DFT results

## O vacancy with added H and F near the interface of SiO2 on Si0.75Ge0.25(001) strained to Si, Si$_{0.75}$Ge$_{0.25}$ side of interface 1, d = 0.3 Å
hybrid DFT (HSE06) results
remark: one site in one model; not checked against measurements
passivation reaction energy (exothermic negative), exchanging atoms with H$_{2}$ and F$_{2}$ gas molecules, Fermi level at mid-gap of Si$_{0.75}$Ge$_{0.25}$: -4.32 eV
passivation reaction energy (negative if exothermic) from HF (Fermi level at mid-gap of Si0.75Ge0.25): -1.41 eV